Calculated properties

monoclinic PdPt6Cu5 (space group P2/m) by r²SCAN => unscreened plasma energy of free electrons 5.16 eV, least unscreened plasma energy over polarisations 4.24 eV, plasmonic quality −ε1/ε2 at 633 nm 0.80, sunlight absorbed by an opaque piece 27 %, daylight through a 10 nm film 24 %, width of hyperbolic range 0.00 eV
hexagonal TiTaGeC (space group P6_3mc) by r²SCAN => unscreened plasma energy of free electrons 5.29 eV, least unscreened plasma energy over polarisations 4.12 eV, lowest plasmon 21.04 eV, sunlight absorbed by an opaque piece 43 %, daylight through a 10 nm film 29 %, width of hyperbolic range 0.00 eV